DFT (PBEsol) gives the band of the O-H stretch of OH bonded to Hf (the 2nd highest in wavenumber of 3 such; one mode per cell) at the reacting site before the step Hf-O-H* + GaMe3 → Hf-O-GaMe2* + CH4 (earlier: HfCl4 binds at O-H and loses Cl as HCl, then H2O replaces the grafted group's Cl with OH, releasing HCl (three times)) on hydroxylated (101) face of α-cristobalite SiO$_2$ with 4.9 OH nm⁻² present as single silanols (in-plane cell area of 1.6 nm²) (remark: not checked against measurements) an out-of-plane IR intensity per cell of 0.8 km/mol.